{"compound": "Ir₂B₃", "space_group": "No. 12", "system": "[001] axis strained uniaxially by +0.75%", "method": "RPBE", "near-Fermi-level density of states (DOS, window half-width ≈ 0.2 eV) [states/eV per atom]": 0.312}